DFT results

We ran PET-OMat-S+D3(BJ) (machine-learned potential) on ordered LaAs₀.₅Sb₀.₃₇₅P₀.₁₂₅ in #139 (+3% strain applied along the [001] axis) and found that its atomic volume is 31 Å³/atom.
When Ni3RhPt4 in I4/mmm is calculated with SevenNet-l3i5 (machine-learned potential), the atomic volume is 14 Å³/atom.